First-principles data

r2SCAN run on S atom replacing the N of an N dangling bond backed by two Si, near the Si3N4 interface on polar GaN faces, 5.4 Å from the Ga-face GaN (0001) interface (interface 1) into the amorphous Si3N4 (remark: one site in one model; not checked against measurements) finished: passivation reaction energy (negative if exothermic) exchanging atoms with orthorhombic S8 and N2 molecules (Fermi level at mid-gap of GaN) = -0.42 eV